Computed values

compound & system & method & remark & stable charge state at the VBM of amorphous HfO₂ [e] & q at EF = E_CBM of amorphous HfO₂ [e] \\
\hline
interstitial H near the interface of amorphous HfO2 on amorphous SiO2 & 0.8 Å into the amorphous SiO2 from interface 1, bonded to 1 O at charge +1, bonded to 1 Hf at charge -1 & r²SCAN & one site in one model; shallow levels aren't counted; includes a wider rearrangement of the stack & 1 & -1 \\